## monoclinic Al$_{4}$S$_{3}$Se$_{2}$Te (Cm)
rev-vdW-DF2 results
density: 3.819 g/cm³
mean distance to the nearest neighbour: 2.416 Å
lattice constant a: 6.412 Å
lattice constant b: 3.600 Å
lattice constant c: 18.45 Å
β of the conventional cell: 90.44 °

## AgZnGa2 (Cmcm)
r²SCAN results
density: 7.346 g/cm³
mean distance to the nearest neighbour: 2.547 Å
lattice constant a: 3.993 Å
lattice constant b: 8.905 Å
lattice constant c: 7.953 Å
mean distance from the Ag site to its 9 nearest neighbours: 2.690 Å

## tetragonal In$_{4}$B$_{2}$Sb$_{3}$As$_{3}$ (P$\bar{4}$m2)
r²SCAN results
density: 5.735 g/cm³
mean distance to the nearest neighbour: 2.507 Å
lattice constant a: 4.115 Å
lattice constant c: 18.31 Å
mean distance from the B site to its 4 nearest neighbours: 2.343 Å

## SbSeO (I4/mmm)
r²SCAN results
density: 6.272 g/cm³
mean distance to the nearest neighbour: 2.305 Å
lattice constant a: 3.874 Å
lattice constant c: 15.30 Å
mean distance from the Se site to its first shell of neighbours: 2.341 Å

## trigonal Tl$_{2}$LiMnH$_{6}$ (P$\bar{3}$m1), at 2 GPa
GGA-PBEsol results
density: 7.405 g/cm³
mean distance to the nearest neighbour: 1.852 Å
shortest distance from Tl to its first shell of neighbours: 2.521 Å
longest distance from Tl to its first shell of neighbours: 2.735 Å
change in volume: -7.769 %

## Fe3SiO (Cmcm)
r²SCAN results
density: 6.304 g/cm³
mean distance to the nearest neighbour: 2.113 Å
lattice constant a: 2.623 Å
lattice constant b: 11.24 Å
lattice constant c: 7.563 Å
mean distance from the Fe site to its 2 nearest neighbours: 2.061 Å

## monoclinic FeVO$_{4}$ (C2/m)
r²SCAN results
remark: not the ground state
density: 4.064 g/cm³
mean distance to the nearest neighbour: 1.793 Å
lattice constant a: 12.09 Å
lattice constant b: 3.656 Å
lattice constant c: 6.603 Å
β of the conventional cell: 107.0 °
measured: FeVO4 (P-1): density = 3.6 g/cm³

## cubic MgS$_{2}$ (Pa$\bar{3}$)
GGA-PBEsol results
density: 2.635 g/cm³
mean distance to the nearest neighbour: 2.250 Å
lattice constant a: 6.063 Å
mean distance from the S site to its 4 nearest neighbours: 2.453 Å

## rhombohedral LuAsO$_{3}$ (R3m)
HSE06 results
density: 5.929 g/cm³
mean distance to the nearest neighbour: 1.863 Å
lattice constant a: 5.974 Å
lattice constant c: 8.097 Å
mean distance from the As site to its 6 nearest neighbours: 2.516 Å

## tetragonal Cs$_{2}$NiBr$_{5}$ (P4/mmm)
r²SCAN results
density: 4.024 g/cm³
mean distance to the nearest neighbour: 2.768 Å
lattice constant a: 7.476 Å
lattice constant c: 5.346 Å
mean distance from the Br site to its first shell of neighbours: 2.490 Å

## SnO2 (C2/m)
r²SCAN results
density: 6.532 g/cm³
mean distance to the nearest neighbour: 2.056 Å
lattice constant a: 14.88 Å
lattice constant b: 3.197 Å
lattice constant c: 4.841 Å
β of the conventional cell: 93.26 °
measured: SnO2 (tetragonal, P42/mnm): density = 7 g/cm³

## rhombohedral CsIF$_{2}$ (R$\bar{3}$m)
r²SCAN results
density: 3.771 g/cm³
mean distance to the nearest neighbour: 2.333 Å
lattice constant a: 4.981 Å
lattice constant c: 18.31 Å
mean distance from the I site to its 2 nearest neighbours: 2.101 Å

## monoclinic LaCu$_{2}$BiO$_{2}$Te$_{2}$ (Cm)
r²SCAN results
density: 7.893 g/cm³
mean distance to the nearest neighbour: 2.486 Å
lattice constant a: 17.41 Å
lattice constant b: 5.811 Å
lattice constant c: 9.508 Å
β of the conventional cell: 90.55 °

## hcp Hf (P6$_{3}$/mmc)
r²SCAN results
density: 13.34 g/cm³
mean distance to the nearest neighbour: 3.118 Å
lattice constant a: 3.194 Å
lattice constant c: 5.027 Å
shortest distance from Hf to another atom: 3.118 Å
measured: density = 13.31 g/cm³ (hcp), a = 3.195, c = 5.051 Å (α, hP2, 298 K)

## tetragonal FePtAl$_{2}$ (P4/mmm)
GGA-PBEsol results
density: 9.961 g/cm³
mean distance to the nearest neighbour: 2.506 Å
lattice constant a: 2.951 Å
lattice constant c: 5.835 Å
mean distance from the Pt site to its 14 nearest neighbours: 2.767 Å

## orthorhombic MoPdB$_{2}$ (Pnma)
r²SCAN results
density: 8.713 g/cm³
mean distance to the nearest neighbour: 2.039 Å
lattice constant a: 5.277 Å
lattice constant b: 3.157 Å
lattice constant c: 10.25 Å
mean distance from the Pd site to its 5 nearest neighbours: 2.291 Å

## triclinic Li$_{2}$InAlS$_{2}$TeSe (P1)
GGA-PBEsol results
density: 3.684 g/cm³
mean distance to the nearest neighbour: 2.392 Å
lattice constant a: 5.870 Å
lattice constant b: 5.903 Å
lattice constant c: 17.05 Å

## tetragonal SnSbO$_{4}$ (I$\bar{4}$m2)
r²SCAN results
density: 5.847 g/cm³
mean distance to the nearest neighbour: 2.089 Å
lattice constant a: 4.060 Å
lattice constant c: 10.49 Å
mean distance from the Sb site to its 6 nearest neighbours: 2.111 Å

## cubic PtCuGaIn (F$\bar{4}$3m)
r²SCAN results
density: 11.64 g/cm³
mean distance to the nearest neighbour: 2.738 Å
lattice constant a: 6.323 Å
mean distance from the In site to its 8 nearest neighbours: 2.738 Å

## rhombohedral IrCo$_{4}$Pt$_{2}$ (R3m)
GGA-PBEsol results
density: 15.44 g/cm³
mean distance to the nearest neighbour: 2.492 Å
lattice constant a: 2.635 Å
lattice constant c: 43.89 Å
mean distance from the Pt site to its 12 nearest neighbours: 2.660 Å

## tetragonal Ti$_{4}$CoHg$_{3}$ (P4/mmm)
r²SCAN results
density: 10.18 g/cm³
mean distance to the nearest neighbour: 2.809 Å
mean distance from the Hg site to its 14 nearest neighbours: 3.098 Å

## orthorhombic WAlS$_{4}$ (Pmmm)
r²SCAN results
density: 5.005 g/cm³
mean distance to the nearest neighbour: 2.367 Å
lattice constant a: 3.433 Å
lattice constant b: 8.070 Å
lattice constant c: 8.122 Å
mean distance from the S site to its 3 nearest neighbours: 2.384 Å

## rhombohedral ZrTiSnS$_{6}$ (R$\bar{3}$), R-3 order with 0% unlike pairs
HSE06+D3 results
density: 3.740 g/cm³
mean distance to the nearest neighbour: 2.497 Å
lattice constant a: 6.191 Å
lattice constant c: 36.13 Å

## monoclinic Ba$_{2}$BiSb$_{3}$Se$_{8}$ (Cm)
r2SCAN+D3(BJ) results
density: 5.680 g/cm³
mean distance to the nearest neighbour: 2.697 Å
lattice constant a: 22.24 Å
lattice constant b: 5.697 Å
lattice constant c: 6.847 Å
β of the conventional cell: 93.66 °

## trigonal Mg$_{2}$Sn$_{4}$Se$_{5}$Te (P3m1)
r²SCAN results
density: 5.529 g/cm³
mean distance to the nearest neighbour: 2.896 Å
lattice constant a: 4.187 Å
lattice constant c: 20.69 Å
mean distance from the Mg site to its 6 nearest neighbours: 2.859 Å

## trigonal Al6Cu2CoIr (P-3m1, No. 164), P-3m1 ordering, 0% unlike pairs
r²SCAN results
density: 6.154 g/cm³
mean distance to the nearest neighbour: 2.440 Å
lattice constant a: 4.097 Å
lattice constant c: 20.05 Å

## Ta3ZrW2C3 (P3m1)
r²SCAN results
density: 13.93 g/cm³
mean distance to the nearest neighbour: 2.175 Å
lattice constant a: 3.116 Å
lattice constant c: 14.71 Å
mean distance from the Zr site to its 3 nearest neighbours: 2.279 Å

## tetragonal Sn$_{2}$GeSiO$_{8}$ (I$\bar{4}$)
r²SCAN results
density: 6.401 g/cm³
mean distance to the nearest neighbour: 1.778 Å
lattice constant a: 4.745 Å
lattice constant c: 10.74 Å
mean distance from the Sn site to its 8 nearest neighbours: 2.202 Å

## NiAs-type ScTe, -1.6% uniaxial strain along [11-20]
r²SCAN results
density: 5.606 g/cm³
mean distance to the nearest neighbour: 2.944 Å
shortest distance from Sc to its first shell of neighbours: 2.944 Å
longest distance from Sc to its first shell of neighbours: 2.953 Å
mean transverse strain: 0.452 %
measured: unstrained ScTe (hexagonal, P63/mmc): density = 5.65 g/cm³ (298 K)

## monoclinic Cu$_{2}$SiSeS$_{2}$ (Cc)
GGA-PBEsol results
density: 4.585 g/cm³
mean distance to the nearest neighbour: 2.199 Å
lattice constant a: 6.399 Å
lattice constant b: 11.20 Å
lattice constant c: 6.350 Å
β of the conventional cell: 108.3 °

## AgInSe2 (P42/m)
HSE06 results
density: 4.141 g/cm³
mean distance to the nearest neighbour: 2.523 Å
lattice constant a: 6.658 Å
lattice constant c: 6.886 Å
mean distance from the In site to its 4 nearest neighbours: 2.619 Å
measured: AgInSe2 (chalcopyrite, I-42d): density = 5.8 g/cm³

## monoclinic ZrTi$_{2}$SnS$_{8}$ (P2)
r2SCAN+D3(BJ) results
density: 3.687 g/cm³
mean distance to the nearest neighbour: 2.455 Å
lattice constant a: 5.803 Å
lattice constant b: 7.127 Å
lattice constant c: 6.122 Å
β of the conventional cell: 90.36 °